Crystal & Case & Theory & Remark & Result \\
\hline
Si(111) with a monolayer of H (one on each outermost Si atom) & etch step (*Si)SiH(OH)2 + HCl(g) → *SiH + SiHCl(OH)2(g) (HCl breaking the last Si-Si back bond), A_cell = 1.15 nm² & transition-state theory on RPBE//r²SCAN+rVV10 & r2SCAN+rVV10 missed its lab check on barriers & log10 of the rate of crossing the barrier in s⁻¹ (from the gas at 1 Torr, per free site, 25 °C) -22.2; log10 of the rate of crossing the barrier in s⁻¹ (from the gas at 1 Torr, per free site, 250 °C) -11.9; log10 of the rate of crossing the barrier in s⁻¹ (from the gas at 1 Torr, per free site, 600 °C) -6.2 \\
α-cristobalite SiO2(101) with 4.9 Q3 silanols (single Si-OH) per nm² & reaction O-MoCl4* + N2H4 → O-MoCl3(NHNH2)* + HCl (co-reactant's ligand exchange; following O-H* + MoCl5 → O-MoCl4* + HCl; the grafted Mo is bonded to one O of the surface), in-plane supercell area 1.63 nm² & transition-state theory on HSE06-D3(BJ)//r²SCAN+rVV10 with a CCSD(T) cluster correction & r2SCAN+rVV10 missed its lab check on barriers; a lower path may exist & log10 of the rate of crossing the barrier in s⁻¹ (from the gas at 1 Torr, per free site, 400 °C) 1.5; log10 of the rate constant of crossing the barrier in s⁻¹ (from the adsorbed state, 100 °C) -6.4; log10 of the rate constant of crossing the barrier in s⁻¹ (from the adsorbed state, 200 °C) -2.5; log10 of the rate constant of crossing the barrier in s⁻¹ (from the adsorbed state, 300 °C) 0.1; log10 of the rate constant of crossing the barrier in s⁻¹ (from the adsorbed state, 400 °C) 1.9 \\